According to RPBE on rescaled r2SCAN geometries, a freestanding (111) thin film (t = 0.83 nm) of copper (Fm-3m, no. 225) (conduction along [1-21] at 300 K, 4 atomic planes thick) (remark: not checked against measurements) has a ballistic conductance per width (Fermi level shifted by -0.2 eV) of 11.5 G₀/nm, a ballistic conductance per width (Fermi level shifted by -0.1 eV) of 11.6 G₀/nm, a ballistic conductance per width (Fermi level shifted by +0.1 eV) of 12.0 G₀/nm and a ballistic conductance per width (Fermi level shifted by +0.2 eV) of 12.1 G₀/nm.

According to B2GP-PLYP-D3(BJ)//ωB97X-D3(BJ), the gas-phase dissociative ionization e⁻ + AlMeF2 → AlF2⁺ + CH3 + 2 e⁻ (remark: not checked against measurements) has a thermochemical threshold energy at 0 K of 12.22 eV.

According to r2SCAN+rVV10, (Sc, F)-codoped Pbcn HfO2 with 3.12% of the cations replaced by Sc and 1.56% of the anions by F (no applied stress, one SQS realization with cell contents Hf31ScO63F) (remark: not checked against measurements) has a shortest edge of the pseudocubic cell of 4.900 Å, a middle edge of the pseudocubic cell of 5.206 Å and a longest edge of the pseudocubic cell of 5.714 Å.

At the r²SCAN level, O vacancy with 2 added H atoms near the amorphous HfO2/amorphous In3GaZn2O8 interface (0.5 Å from interface 2 on the amorphous In3GaZn2O8 side) (remark: one site in one model; shallow levels aren't counted; the passivant doesn't stay bonded at the defect; the defect moves or rebonds away from this site; its depth differs with its charge) shows a stable charge across the gap of amorphous In3GaZn2O8 of 4 e.

At the ωB97X-D3(BJ) level, gaseous IrO2H⁻ (doublet, anion of: hydridodioxoiridium) shows a harmonic wavenumber (mode 1 of 6 in ascending order) of 64 cm-1, a harmonic wavenumber (mode 2 of 6 in ascending order) of 239 cm-1, a harmonic wavenumber (mode 3 of 6 in ascending order) of 740 cm-1, a harmonic wavenumber (mode 4 of 6 in ascending order) of 907 cm-1, a harmonic wavenumber (mode 5 of 6 in ascending order) of 977 cm-1 and a harmonic wavenumber (mode 6 of 6 in ascending order) of 2205 cm-1.

According to r2SCAN+rVV10//rev-vdW-DF2, the dissociation of adsorbed CHCHCHC into adsorbed CCHCHC and H on Si/Ti-terminated C54 TiSi2(131) (a < b < c setting) (remark: the same calculation in rev-vdW-DF2 missed its lab check) has an activation barrier from the adsorbed reactant of 1.13 eV.

According to r2SCAN+rVV10, a 6-atom Rh nucleus on F-covered α-Al2O3(0001) with an areal density of 15.3 bridging F atoms per nm² (lowest-energy 3D or upright configuration) (remark: its magnetic state differs between methods) has a shortest Rh-Rh distance within the cluster of 2.47 Å, a shortest distance to a surface F atom of 2.56 Å, a net Bader charge on the cluster of 0.08 e, a net Hirshfeld spin moment on the cluster of 12.0 μB and an adhesion energy against the free cluster frozen in this shape (positive if bound) of 0.63 eV.

At the HSE06 on r2SCAN+rVV10 geometries level, antipolar orthorhombic (Pbca) Hf0.5Zr0.5O2 with Sn on 6.25% of the cation sites (stress-free, one quasi-random Hf15Zr15Sn2O64 cell) (remark: not checked against measurements) shows a calculated band gap (counting any defect levels) of 5.46 eV.